PBEsol ΔSCF on r²SCAN+rVV10 geometries run on TiN(111) with a complete NH monolayer at the would-be N positions, F atom (in F5W; bonded to W; accepting 2 H bonds from N; one of 4 alike) of the adsorbed product of the step N-H* + WF6 → N-WF5* + HF, coverage 1.08 per nm² (remark: not checked against measurements; an idealized termination; the product may have lower forms) finished: ΔBE(F 1s) vs. F bonded to W in WF6(g) (adsorbate-free surface work function Φ added) = -5.82 eV
RPBE//rev-vdW-DF2 run on CH2 on Me-amd-precovered Ru(0001) (3.1 Me-amd/nm²), 1.59 nm² cell, Me-amd: N,N'-dimethylacetamidinate (remark: the same calculation in rev-vdW-DF2 missed its lab check on clean surfaces; the clean surface's cell may differ in width) finished: change in adsorbate binding energy from the clean surface (positive = weakened, negative = strengthened) = 0.32 eV